HISS run on Au7Ag2In2 (space group C2/m) finished: calculated band gap = 0.00 eV
r2SCAN meta-GGA run on Pb₃Sn₂Se₅ (space group R3̄m), (112̄0)-oriented surface, 4.3 Å thin film finished: calculated band gap = 1.54 eV